DFT results

- Cl4HIn in C2/c: r²SCAN+rVV10 electron mass within layers 0.74 m_e, electron density of states mass 0.81 m_e, effective density of conduction states at 300 K 1.8e+19 per cm³, distance to the next conduction band 0.29 eV, hole mass 7.3 m_e, hole mass within layers 5.2 m_e
- Br2DyI in C2/m: r²SCAN+rVV10 electron mass within layers 0.81 m_e, electron density of states mass 0.92 m_e, effective density of conduction states at 300 K 2.2e+19 per cm³, distance to the next conduction band 0.37 eV, hole mass 1.2 m_e, hole mass within layers 1.6 m_e
- GaAlS3 in C2/m: r²SCAN+rVV10 electron mass within layers 0.76 m_e, electron density of states mass 2.6 m_e, effective density of conduction states at 300 K 1e+20 per cm³, distance to the next conduction band 0.23 eV, hole mass 4.2 m_e, hole mass within layers 3.3 m_e
- O4SnW in P2/c: r2SCAN meta-GGA electron mass within layers 1.9 m_e, electron density of states mass 4.8 m_e, effective density of conduction states at 300 K 2.6e+20 per cm³, distance to the next conduction band 0.06 eV, hole mass 0.80 m_e, hole mass within layers 0.89 m_e
- MoO3Cl in P1: r²SCAN+rVV10 electron mass within layers 0.29 m_e, electron density of states mass 1.5 m_e, effective density of conduction states at 300 K 4.5e+19 per cm³, distance to the next conduction band 1.46 eV, hole mass 1.5 m_e, hole mass within layers 0.98 m_e
- C5H3CuIN3S in P21/c: r²SCAN+rVV10 electron mass within layers 6.7 m_e, electron density of states mass 6.9 m_e, effective density of conduction states at 300 K 4.5e+20 per cm³, distance to the next conduction band 0.00 eV, hole mass 4.7 m_e, hole mass within layers 3.1 m_e
- HoPS2Se2 in P-1: r²SCAN+rVV10 electron mass within layers 0.76 m_e, electron density of states mass 1.5 m_e, effective density of conduction states at 300 K 4.6e+19 per cm³, distance to the next conduction band 0.36 eV, hole mass 1.6 m_e, hole mass within layers 1.6 m_e
- Au2SeCl2 in P-1: r²SCAN+rVV10 electron mass within layers 0.61 m_e, electron density of states mass 1.2 m_e, effective density of conduction states at 300 K 3.4e+19 per cm³, distance to the next conduction band 0.42 eV, hole mass 0.60 m_e, hole mass within layers 0.45 m_e
- Ag2F6Pb in P-1: r²SCAN+rVV10 electron mass within layers 1.6 m_e, electron density of states mass 9.9 m_e, effective density of conduction states at 300 K 7.8e+20 per cm³, distance to the next conduction band of its spin 0.01 eV, hole mass 1.7 m_e, hole mass within layers 1.1 m_e
- At2Cr in C2/m: r²SCAN+rVV10 electron mass within layers 0.89 m_e, electron density of states mass 2.2 m_e, effective density of conduction states at 300 K 8.2e+19 per cm³, distance to the next conduction band of its spin 2.06 eV, hole mass 2.2 m_e, hole mass within layers 2.4 m_e
- Br8Cd3Cu in C2/m: r²SCAN+rVV10 electron mass within layers 46 m_e, electron density of states mass 16 m_e, effective density of conduction states at 300 K 1.6e+21 per cm³, distance to the next conduction band of its spin 2.21 eV, hole mass 3.4 m_e, hole mass within layers 3.3 m_e
- Co3CrO8 in C2/m: r²SCAN+U+rVV10 electron mass within layers 2.5 m_e, electron density of states mass 4.6 m_e, effective density of conduction states at 300 K 2.5e+20 per cm³, distance to the next conduction band of its spin 0.57 eV, distance to the conduction bottom of the other spin 0.57 eV, hole mass 2.3 m_e
- Cu3F2O6Se2 in C2/m: r²SCAN+rVV10 electron mass within layers 9.3 m_e, electron density of states mass 16 m_e, effective density of conduction states at 300 K 1.6e+21 per cm³, distance to the next conduction band of its spin 0.00 eV, hole mass 12 m_e, hole mass within layers 11 m_e
- C20H26O16Zn2 in P-1: r²SCAN+rVV10 electron mass within layers 6.3 m_e, electron density of states mass 4.2 m_e, effective density of conduction states at 300 K 2.2e+20 per cm³, distance to the next conduction band 0.52 eV, hole mass 5.7 m_e, hole mass within layers 17 m_e
- AgBrF3 in P1: r²SCAN+rVV10 electron mass within layers 1.6 m_e, electron density of states mass 8.4 m_e, effective density of conduction states at 300 K 6.1e+20 per cm³, distance to the next conduction band of its spin 2.59 eV, distance to the conduction bottom of the other spin 0.00 eV, hole mass 2.0 m_e
- Cl8H2KNp in P-1: r²SCAN+rVV10 electron mass within layers 35 m_e, electron density of states mass 16 m_e, effective density of conduction states at 300 K 1.5e+21 per cm³, distance to the next conduction band of its spin 0.03 eV, hole mass 47 m_e, hole density of states mass 13 m_e
- AgGeO3 in Pmma: r²SCAN+rVV10 electron mass within layers 1.2 m_e, electron density of states mass 4.4 m_e, effective density of conduction states at 300 K 2.3e+20 per cm³, distance to the next conduction band of its spin 0.00 eV, hole mass 4.1 m_e, hole mass within layers 3.0 m_e
- DyI2S2Sm in Pmm2: r²SCAN+rVV10 electron mass within layers 0.78 m_e, electron density of states mass 1.2 m_e, effective density of conduction states at 300 K 3.4e+19 per cm³, distance to the next conduction band 0.10 eV, hole mass 1.1 m_e, hole mass within layers 1.3 m_e
- Cl8Hg2Pu in P-1: r²SCAN+rVV10 electron mass within layers 21 m_e, electron density of states mass 9.9 m_e, effective density of conduction states at 300 K 7.9e+20 per cm³, distance to the next conduction band of its spin 0.17 eV, distance to the conduction bottom of the other spin 1.10 eV, hole mass 3.4 m_e
- F6SnU in P2/c: r²SCAN+rVV10 electron mass within layers 24 m_e, electron density of states mass 20 m_e, effective density of conduction states at 300 K 2.3e+21 per cm³, distance to the next conduction band of its spin 0.00 eV, distance to the conduction bottom of the other spin 0.93 eV, hole mass 18 m_e
- BrCl6HRu in C2: r²SCAN+rVV10 electron mass within layers 7.2 m_e, electron density of states mass 10 m_e, effective density of conduction states at 300 K 8.1e+20 per cm³, distance to the next conduction band of its spin 0.17 eV, hole mass 7.4 m_e, hole mass within layers 5.3 m_e
- F6MnZr in C2/m: r²SCAN+U+rVV10 electron mass within layers 4.1 m_e, electron density of states mass 3.9 m_e, effective density of conduction states at 300 K 1.9e+20 per cm³, distance to the next conduction band of its spin 0.06 eV, distance to the conduction bottom of the other spin 0.06 eV, hole mass 2.2 m_e
- Au2Cl2S in P-1: r²SCAN+rVV10 electron mass within layers 0.64 m_e, electron density of states mass 1.2 m_e, effective density of conduction states at 300 K 3.4e+19 per cm³, distance to the next conduction band 0.36 eV, hole mass 0.68 m_e, hole mass within layers 0.52 m_e
- HgC4N2H4Br2 in C2/m: r²SCAN+rVV10 electron mass within layers 2.6 m_e, electron density of states mass 1.8 m_e, effective density of conduction states at 300 K 6.1e+19 per cm³, distance to the next conduction band 0.76 eV, hole mass 1.3 m_e, hole mass within layers 0.91 m_e
- Mn2S6Ti in C2/m: r²SCAN+rVV10 electron mass within layers 0.55 m_e, electron density of states mass 1.3 m_e, effective density of conduction states at 300 K 3.5e+19 per cm³, distance to the next conduction band of its spin 0.05 eV, hole mass 0.47 m_e, hole mass within layers 0.32 m_e
- F4Ni in C2/m: r²SCAN+U+rVV10 electron mass within layers 3.7 m_e, electron density of states mass 2.0 m_e, effective density of conduction states at 300 K 6.9e+19 per cm³, distance to the next conduction band of its spin 1.38 eV, distance to the conduction bottom of the other spin 0.03 eV, hole mass 8.0 m_e
- CoSI in C2/m: r²SCAN+rVV10 electron mass within layers 0.66 m_e, electron density of states mass 2.3 m_e, effective density of conduction states at 300 K 8.6e+19 per cm³, distance to the next conduction band 0.17 eV, hole mass 1.3 m_e, hole mass within layers 1.2 m_e
- GaITe in Pmn21: r²SCAN+rVV10 electron mass within layers 0.29 m_e, electron density of states mass 0.64 m_e, effective density of conduction states at 300 K 1.3e+19 per cm³, distance to the next conduction band 0.00 eV, hole mass 0.78 m_e, hole mass within layers 0.52 m_e
- InS in C2/m: r²SCAN+rVV10 electron mass within layers 0.29 m_e, electron density of states mass 0.55 m_e, effective density of conduction states at 300 K 1e+19 per cm³, distance to the next conduction band 1.86 eV, hole mass 0.41 m_e, hole mass within layers 0.42 m_e
- C12H8N2O4Zn in Fdd2: r²SCAN+rVV10 electron mass within layers 12 m_e, electron density of states mass 18 m_e, effective density of conduction states at 300 K 1.9e+21 per cm³, distance to the next conduction band 0.00 eV, hole mass 13 m_e, hole mass within layers 11 m_e
- Ca(NH2SO3)2·4H2O in C2/c: r²SCAN+rVV10 electron mass within layers 0.57 m_e, electron density of states mass 0.55 m_e, effective density of conduction states at 300 K 1e+19 per cm³, distance to the next conduction band 1.11 eV, hole density of states mass 18 m_e, effective density of valence states at 300 K 1.9e+21 per cm³
- HfI2S2 in C2/m: r²SCAN+rVV10 electron mass within layers 1.8 m_e, electron density of states mass 3.0 m_e, effective density of conduction states at 300 K 1.3e+20 per cm³, distance to the next conduction band 0.74 eV, hole mass 2.8 m_e, hole mass within layers 2.8 m_e